Simulation summary

ZrIrSi in Pnma, (100) surface, 6.5 Å film / DFT (r2SCAN) / mean nearest-neighbour (NN) spacing 2.477 Å / vertical distance between the film's topmost and bottommost nuclei 6.194 Å / smallest interatomic separation 2.298 Å
MgInBr3 in Pnma, (010) surface, 3.9 Å film / r2SCAN+rVV10 / electron affinity χ 2.56 eV
ordered NiGa0.8Al0.2 in P4/mmm, (110) surface, 6.1 Å film / DFT (LDA) / WF 4.90 eV
TiNb2AlC3 in R3m, point defect Ta_{Nb} (6-fold site), 1 in 8 / DFT (PBEsol) / electronic density of states near the Fermi level (within about 0.4 eV) 0.433 states/eV per atom